Calculated properties

HSE06 predicts that Cu₃K₂P₂Rb [R3̄m, #166] has a calculated bandgap energy of 2.08 eV. r2SCAN predicts that BiF₆NaRb₂ [P2₁/c, #14] has a calculated bandgap energy of 5.56 eV. HSE06 gives GeHf₂O₈Zr [I4̄2m, #121] a calculated bandgap energy of 6.01 eV. HSE06 predicts that As₂CdSr₂ [Pmmn, #59] has a calculated bandgap energy of 1.10 eV. r2SCAN gives CdCu₂Y₂ [P4/mbm, #127] a calculated bandgap energy of 0.00 eV. r2SCAN+rVV10 predicts that NaRbTe₂Zn [Cmc2₁, #36] has a calculated bandgap energy of 1.98 eV. HSE06 gives CuF₄Li [Cmmm, #65] a calculated bandgap energy of 3.39 eV. DD-r2SCANH with spin-orbit coupling gives AgCs₃O [P6₃/mmc, #194] a calculated bandgap energy of 2.84 eV.